Simulation summary

When a 2D sheet of ordered Hf0.5Zr0.5STe (Cm) (2-layer) is calculated with DFT-LDA, the electron work function is 5.26 eV. We ran HSE03 on CsRbPdS2 (100) (Imm2) (11.0 Å thick film) and found that its calculated bandgap energy is 0.88 eV. When the neutral tellurium vacancy (site 4 of 7) in ScGeSb3Te7 (P3m1) (36-atom host supercell, chemical potentials taken from the elemental phases) is calculated with MACE-MPA-0 (machine-learned potential) (remark: doubtful: it includes the strain energy of another functional's geometry), the energy of formation is 1.86 eV. When YIrGe (010) (Pnma) (8.5 Å thick film) is calculated with DFT (PBEsol), the electronic DOS in a window of about ±0.2 eV centered on the Fermi energy is 0.544 states/eV per atom. When Zn3SSeTe (Imm2) is calculated with Stillinger-Weber (force field), the B_0 is 86 GPa. When a neutral W vacancy (site 1 of 3) in W3MoO8 (Cm) (36-atom cell) is calculated with r²SCAN+rVV10, the electronic DOS in a window of about ±0.4 eV centered on the Fermi energy is 0.239 states/eV per atom. When a (110) film of YScAuAg (about 10 Å thick, with Cu for the outermost Ag) is calculated with DFT (PBEsol), the electron work function is 3.38 eV. When the neutral gallium vacancy (4-fold site) in Ca2Pd4Ga3Sn (P-4m2) (calculated in a cell of 30 atoms) is calculated with r2SCAN meta-GGA, the electronic DOS in a window of about ±0.4 eV centered on the Fermi energy is 0.468 states/eV per atom. When the neutral barium vacancy in Ba2Mg6Ge3 (P31m) (calculated in a cell of 33 atoms) is calculated with DFT (PBEsol), the electronic DOS in a window of about ±0.4 eV centered on the Fermi energy is 0.387 states/eV per atom. We ran r2SCAN meta-GGA on the (100) surface of Ba3SiCl2 (Immm) (4.7 Å film) and found that its ionization potential (IP) is 2.04 eV. We ran MACE-MPA-0 (machine-learned potential) on a neutral gallium antisite on the arsenic site (site 3 of 3) in ordered In0.75Ga0.25P0.5As0.5 (P-4m2) (32-atom host supercell, chemical potentials taken from the elemental phases) and found that its energy of formation is 1.07 eV. We ran PET-OMat-S (machine-learned potential) on the neutral iridium vacancy in SrIr4Zn8 (C2/m) (26-atom host supercell, chemical potentials taken from the elemental phases) and found that its energy of formation is 1.37 eV.